Computed values

## Cd₃SSe₂ (Immm)
SCAN results
calculated energy band gap: 0.00 eV